DFT results

V3W in contact with ZrO2 by r2SCAN (remark: a learned potential made the glass) → vacuum work function of the electrode cleaved from the insulator 3.94 eV, unrelaxed work of separation 3.90 J/m2
AlPd in contact with Al2O3 by r2SCAN (remark: a learned potential made the glass) → vacuum work function of the electrode cleaved from the insulator 4.37 eV, unrelaxed work of separation 1.57 J/m2
NiTi in contact with HfO2 by r2SCAN (remark: a learned potential made the glass) → vacuum work function of the electrode cleaved from the insulator 3.59 eV, unrelaxed work of separation 3.14 J/m2
TlW in contact with HfSiO4 by r2SCAN (remark: a learned potential made the glass) → vacuum work function of the electrode cleaved from the insulator 3.67 eV, unrelaxed work of separation 0.252 J/m2
Ir3Hf in contact with ZrO2 by r2SCAN (remark: a learned potential made the glass) → vacuum work function of the electrode cleaved from the insulator 4.09 eV, unrelaxed work of separation 3.14 J/m2
CaIr in contact with HfO2 by r2SCAN (remark: a learned potential made the glass) → vacuum work function of the electrode cleaved from the insulator 2.78 eV, unrelaxed work of separation 2.85 J/m2
Pd in contact with ZrO2 by r2SCAN (remark: a learned potential made the glass) → vacuum work function of the electrode cleaved from the insulator 4.93 eV, unrelaxed work of separation 1.20 J/m2
Pt3Al in contact with HfO2 by r2SCAN (remark: a learned potential made the glass) → vacuum work function of the electrode cleaved from the insulator 4.90 eV, unrelaxed work of separation 2.02 J/m2